Within PBE, HfSnSi<sub>2</sub>O<sub>8</sub> (I-4m2) is found to have a formation energy of -2.6 eV/atom.

Within vdW-DF-cx, MnCoB<sub>8</sub> (manganese cobalt boride) (P2/m) (-1.5% (001) biaxial strain) is found to have a DOS within ~0.2 eV of E<sub>F</sub> of 0.400 states/eV per atom, a spin polarisation in the vicinity of the Fermi level of -2.55 % and a maximum local spin moment of 0.536 μ_B.